compound & case & method & remark & distance from the attacked B to the leaving C [Å] & distance from the attacked B to the molecule's O [Å] & distance from the molecule's O to the transferred H [Å] & distance from the leaving C to the transferred H [Å] \\
\hline
amorphous SiBCN (hydrogen content 8 at.%, cell composition Si₂₈B₂₄N₅₄C₈H₁₀) & reaction B-C + H2O → B-OH + H-C of one molecule with one B-C bond, at one 1.55 Å bond picked as typical, with the attacked B bonded to 2 N and 1 C, and the leaving C to 2 B and 2 Si at angles of 99°, 111° and 118° to the bond, with the molecule beside it, before it reacts & r²SCAN+rVV10 & the glass is a bond-switching model & 1.56 & 2.42 & 0.98 & 3.23 \\